Computed values

r2SCAN+rVV10 predicts that an isolated Co adatom on Cu(111) whose top layer contains Ni at a fraction of 1/4 (remark: the added element's arrangement is assumed) has a nearest-neighbour distance to Cu at the saddle point for the most facile hop of 2.33 Å, a saddle-point height over the outermost atom of the clean surface, lowest-energy hopping path of 1.81 Å, a q_Bader at the saddle point of the easiest hop of 0.23 e and an abs(μ_spin) on the adatom (Hirshfeld, easiest-hop saddle) of 2.16 μ_B. rev-vdW-DF2 gives the band of the symmetric Mo-Cl stretch of Cl bonded to Mo (one mode per cell) at the reacting site before the step O-MoCl4* + N2H4 → O-MoCl3(NHNH2)* + HCl (earlier: MoCl5 binds at O-H and loses Cl as HCl) on α-cristobalite SiO2(101) with 4.9 single silanols per nm² (1.6 nm² cell) an average bond length for the stretching mode of 2.262 Å. HSE06 on r2SCAN+rVV10 geometries gives a free-standing (001) slab of polar orthorhombic (Pca21) HfO2 with 6 cation layers (polar axis: c, cell area: 26 Å², H2O uptake: 2 per face per cell, face labels: as-cut polarization) (remark: not checked against measurements; the lowest empty level may be a vacuum state; the film left that phase as it relaxed, and what it became depends on the search; sensitive to the arrangement of H; the k-mesh can miss a band edge) an E_vac − E_CBM at the positive polar face of 0.64 eV, a depth of the conduction band minimum below the vacuum level of the negative polar face of 1.09 eV and a calculated electronic band gap (counting any surface states) of 4.93 eV. r2SCAN+rVV10//rev-vdW-DF2 gives Ni(CH2CHCH2)Cp adsorbed on Ni-terminated δ-Ni2Si(100) (axes b < a < c) precovered with 2.9 N(CH3)2 per nm² (simulation cell of 1.05 nm² in the surface plane) (remark: the same calculation in rev-vdW-DF2 missed its lab check on clean surfaces; it binds differently on the clean surface) a coverage-induced change in adsorption energy from the clean surface (positive if weaker) of 1.96 eV. r2SCAN ΔSCF predicts that an In atom (with a share of the trapped electrons; neighbours O at 2.13, 2.13, 2.28 and 2.31 Å; nearest metal In at 2.91 Å; 1.91 Å from the defect) at an O vacancy with one H 3.4 Å away (charge -1; as H on metal; the missing O was bonded to 2 In, 1 Ga and 1 Zn; the metals nearest to the vacant site are In at 1.9 Å, In at 1.9 Å, In at 2.5 Å, Zn at 2.5 Å and Ga at 3.3 Å) in amorphous In-Ga-Zn oxide (In:Ga:Zn = 3:1:1) (remark: not checked against measurements; a learned potential made the glass; metals trap two of the electrons, and in HSE06 such forms are almost never as stable as charge +1; without the cell's charged background, about 0.2 eV higher per unit of positive charge) has a core-electron binding energy shift ΔCEBE of In 3d from the In mean in the defect-free film of -0.23 eV. r2SCAN+rVV10 predicts that a surface O atom (bonded to 3 Zn, and to Al of the adsorbate; 1.5 Å below the adsorbate-free surface's top heavy atom) beside the adsorbed product of the step O-H* + AlCl3 → O-AlCl2* + HCl on hydroxylated wurtzite ZnO(10-10), with 3.0 terminal OH, 3.0 bridging OH and 3.0 H2O per nm² (coverage 0.75 per nm²) (remark: the product may have lower forms) has a length of the shortest oxygen–zinc bond of 1.99 Å, a longest O-Zn bond distance of 2.03 Å and a bond length between surface O and adsorbate Al of 1.79 Å. HISS gives interstitial boron near the interface between amorphous Al2O3 and the underlying amorphous InGa3Zn2O8 (1.4 Å into the amorphous InGa3Zn2O8 from interface 2, bonded to 4 O at charge +3, bonded to 1 Ga + 2 O at charge +1, Fermi level at the VBM of amorphous InGa3Zn2O8, against α-rhombohedral B) (remark: one site in one model; includes a wider rearrangement of the stack; not checked against measurements) a ΔHf (q = +2) of -6.37 eV. rev-vdW-DF2//r2SCAN+rVV10 gives the reaction MgCl2(PEt3)* + PEt3(g) → MgCl2(PEt3)2* at a top Mg atom (originally bonded to 5 O) on bare MgO(100) surface (lateral cell area of 1.41 nm²) (remark: not checked against measurements; a state may be metastable; crowded by its periodic images) a reaction energy of ligand uptake of -0.55 eV. r2SCAN gives a hafnium-on-aluminum substitution next to a germanium-on-aluminum substitution in α-aluminium oxide (space group R-3c) (charge state 0) (remark: such values missed their lab check) an initial-state contribution to the O 1s XPS binding-energy shift from the pristine crystal, averaged over 3 atoms 1.9 Å from the defect centre of -0.61 eV, an initial-state contribution to the O 1s XPS binding-energy shift from the pristine crystal, averaged over 3 atoms 2.6 Å from the defect centre of 0.63 eV and an initial-state contribution to the O 1s XPS binding-energy shift from the pristine crystal, averaged over 3 atoms 3.0 Å from the defect centre of -0.11 eV. HSE06 predicts that a titanium-on-silicon substitution next to a fluorine-on-carbon substitution in 4H-carborundum (most stable configuration of each charge state) (remark: not checked against measurements) has a lowest principal value of the defect elastic dipole, q = +3, Fermi energy at the valence-band maximum (expansion positive) of 0.1 eV, a middle of the three eigenvalues of the elastic dipole P, charge state q = +3, Fermi level pinned at the VBM, P > 0 for expansion of 15.9 eV and a maximum eigenvalue of the elastic dipole tensor Pij for q = +3 and EF = E_VBM (positive = expansive) of 18.5 eV. DD-r2SCAN gives a gallium substitutional next to a boron substitutional in c-elemental silicon (total magnetic moment 0 μB for q = 0 and 1 μB for q = -1) (remark: the spin is unsure; from an extrapolated curve; such values missed their lab check) a lattice relaxation energy in charge state 0, starting from the relaxed structure of charge state -1 of 0.12 eV and a HR factor, q = 0, starting at the q = -1 geometry of 11. harmonic transition-state theory on optB88-vdW//rev-vdW-DF2 gives the reaction SiCH3* + H* → CH4* + Si* on Si/Ti-terminated Ti5Si3(0001) (remark: the same calculation in rev-vdW-DF2 missed its lab check on barriers; the program warned about an electronic state; a stray imaginary mode, so a lower structure may lie near; a lower path, on which other bonds change too, may exist; a much lower path may exist) a log10 of the forward rate constant in s⁻¹ at 200 °C, per site at unit coverages of -27.6, a log10 of the forward rate constant in s⁻¹ at 300 °C, per site at unit coverages of -20.2, a log10 of the forward rate constant in s⁻¹ at 400 °C, per site at unit coverages of -15.0 and a log10 kb (s⁻¹ per site, unit coverages) at 300 °C of -10.3. r2SCAN gives polar orthorhombic (Pca21) HfO2 with Sn on 6.25% of the cation sites ((111) film at +2% biaxial strain, one quasi-random Hf30Sn2O64 cell, uniform polarization reversal through the tetragonal structure) (remark: not checked against measurements; the tetragonal structure is distorted) a polarization reversal barrier of 66.8 meV per formula unit, a relative energy of the reversed state (initial state = 0, dopants not redistributed) of 6.2 meV per formula unit and a half the switched polarization along c of 42.6 μC cm⁻². r2SCAN+rVV10 gives a bilayer of HfSSe (S-Hf-Se from the bottom) on GaSe in AbbA CaB stacking (sites lettered from the bottom, anions in capitals, strained to a common lattice) (remark: not checked against measurements) a stacking energy ΔE referenced to AbbA BcA of 11.91 meV per unit cell, a d_int (distance between the layers' facing atomic planes) of 3.238 Å, an out-of-plane potential difference (top minus bottom, in vacuum) of -47.0 mV, an interlayer shear phonon frequency with the layers treated as rigid of 10.9 cm⁻¹, an interlayer breathing mode frequency in the rigid-layer approximation of 25.3 cm⁻¹ and a net electron gain of the top layer from the bottom layer of -0.47 ×10¹² cm⁻². HSE06 at r2SCAN's lattice gives a boron-on-gallium substitution next to an aluminum-on-gallium substitution in wurtzite gallium(III) nitride (charge +1, Cs symmetry, local vibrational mode: the 3rd highest of 10 found about its light atoms, mostly of atoms other than the defect's B and Al) (remark: further local modes may be missing) a wave number within the harmonic approximation of 813 cm⁻¹. r2SCAN+rVV10//rev-vdW-DF2 predicts that the reaction AlH3(N(CH3)3)* → AlH3* + N(CH3)3* on Al/Co-terminated CoAl(110) precovered with 6.6 Cl per nm² (simulation cell of 0.91 nm² in the surface plane) (remark: the same calculation in rev-vdW-DF2 missed its lab check on clean surfaces' barriers; no saddle was found on the path; the slab's lower magnetic state isn't used) has an Ea,app along the proposed path (gas-phase reactant as reference) of -1.98 eV.